[r2SCAN meta-GGA] SnRuSc2 (space group Fm-3m): net magnetic moment μ = 0.00 Bohr magnetons per atom
[r2SCAN meta-GGA] Ni9Mg2La (space group R-3m): D_calc = 7.39 g/cm^3, ΔE vs. competing phases = 8 meV atom⁻¹, cohesive energy of the solid = 4.30 eV/atom, N(E_F) = 0.67 per eV per atom; vs experiment: density 7.11 g/cm³
[r2SCAN meta-GGA] β-GaS (space group P6_3/mmc): electronic dielectric permittivity ε_el (r2SCAN meta-GGA) = 5.52; vs experiment: electronic permittivity 6.7 (hexagonal, in the basal plane)
[r²SCAN+U] Mo15CdMg8O32 (space group Cm): max. atomic moment = 1.74 μ_B, magnetic polarization J = 0.03 T, magnetic energy difference ΔE = E_other − E_FM (lowest-energy other order) = -187.1 meV per magnetic atom
[r2SCAN meta-GGA] Si2ON2 (space group Cmc21): net magnetic moment μ = 0.00 Bohr magnetons per atom
[r2SCAN meta-GGA] Ag2GaAlO4 (space group Pc): electronic dielectric permittivity ε_el (r2SCAN meta-GGA) = 4.14
[a search for hops corrected in HSE06 (with a learned potential, which alone relaxed some or all structures)] Ti3O3N2 (space group Cmcm): HSE06 migration barrier of interstitial Cu along the lowest-energy path = 0.41 eV
[r2SCAN meta-GGA] Nb2LaO6 (space group Pmma): D_calc = 5.60 g/cm^3, ΔE vs. competing phases = 28 meV atom⁻¹, cohesive energy of the solid = 6.95 eV/atom, N(E_F) = 0.32 per eV per atom